First-principles data

BiCrSb (C2/m), lattice fixed to that of MoSbBi / rev-vdW-DF2 (remark: doubtful: it relaxed to a cell whose proportions differ from the given one's by over 8%) / density of states within about 0.2 eV of the Fermi level: 0.787 states/eV per atom
YRu2GeP (I4mm) / vdW-DF2 / density of states within about 0.2 eV of the Fermi level: 0.347 states/eV per atom
La2Pt3Hg3 (Amm2), -2.4% biaxial strain in the (001) plane, other dimensions held / PBEsol / density of states within about 0.2 eV of the Fermi level: 0.518 states/eV per atom / energy relative to the unstrained cell: 19.43 meV/atom / mean in-plane stress, positive in tension: -6.234 GPa
Bi4CuIn2Ni (P3m1) / r²SCAN / density of states within about 0.2 eV of the Fermi level: 0.593 states/eV per atom
NbPtRu2 (P4/mmm) / PBEsol / density of states within about 0.2 eV of the Fermi level: 0.792 states/eV per atom / mean Fermi velocity: 4.582 10⁵ m/s
MoS6Ti2, sheet / PBEsol / density of states within about 0.2 eV of the Fermi level: 0.736 states/eV per atom
Ag4Co3Cu (P3m1) / optB86b-vdW / density of states within about 0.2 eV of the Fermi level: 0.667 states/eV per atom / spin polarisation near the Fermi level: -53.08 % / largest spin moment on one atom: 1.687 μB
Al2Cu (I41/amd) / r²SCAN / density of states within about 0.2 eV of the Fermi level: 0.311 states/eV per atom
Ni2PbY (P63/mmc) / optB88-vdW / density of states within about 0.2 eV of the Fermi level: 0.634 states/eV per atom
La2Mn3ZnSi4 (P-4m2), spins ferromagnetic / PBEsol / density of states within about 0.2 eV of the Fermi level: 0.681 states/eV per atom / spin polarisation near the Fermi level: -24.90 % / largest spin moment on one atom: 2.771 μB
IrSi2V5 (P-4m2) / LDA / density of states within about 0.2 eV of the Fermi level: 0.672 states/eV per atom
CdOsCl6 (R-3) / PBEsol / density of states within about 0.2 eV of the Fermi level: 0.531 states/eV per atom / spin polarisation near the Fermi level: -87.77 % / largest spin moment on one atom: 1.039 μB
Ag2Pd5Te (I4mm) / rSCAN / density of states within about 0.2 eV of the Fermi level: 0.414 states/eV per atom
PtPd2NiGe4 (Pm), +4.5% uniaxial strain along [001] / HSE06 / density of states within about 0.2 eV of the Fermi level: 0.248 states/eV per atom
beta-P2W / r²SCAN / density of states within about 0.2 eV of the Fermi level: 0.167 states/eV per atom
Cd3SnSSe3 (Cm) / r²SCAN / density of states within about 0.2 eV of the Fermi level: 0.068 states/eV per atom
Ni2PtSc4Sn (R-3m) / vdW-DF2 / density of states within about 0.2 eV of the Fermi level: 0.774 states/eV per atom
rutile O2Ta (P42/mnm), [100] axis strained uniaxially by +0.75% / v2-sregTM / density of states within about 0.2 eV of the Fermi level: 0.376 states/eV per atom
S2Se2SnTi (Cm), [010] axis strained uniaxially by -2.4% / TM / density of states within about 0.2 eV of the Fermi level: 0.189 states/eV per atom
InTe-II, [111] axis strained uniaxially by -2.4% / HSE06 / density of states within about 0.2 eV of the Fermi level: 0.431 states/eV per atom / mean Fermi velocity: 10.56 10⁵ m/s
H-phase AlNTi2, (11-20) in-plane biaxial strain of +1.5% / MS2 / density of states within about 0.2 eV of the Fermi level: 0.448 states/eV per atom
AuCuSn6 (R-3) / rSCAN / density of states within about 0.2 eV of the Fermi level: 0.434 states/eV per atom
CrO3W (R-3c) / PBEsol+SOC / density of states within about 0.2 eV of the Fermi level: 0.676 states/eV per atom / largest spin moment on one atom: 3.825 μB / largest orbital moment on one atom, in size: 0.047 μB
Mn2MoN (P-6m2) / N12 / density of states within about 0.2 eV of the Fermi level: 0.984 states/eV per atom / mean Fermi velocity: 2.202 10⁵ m/s / spin polarisation near the Fermi level: -5.01 % / largest spin moment on one atom: 0.302 μB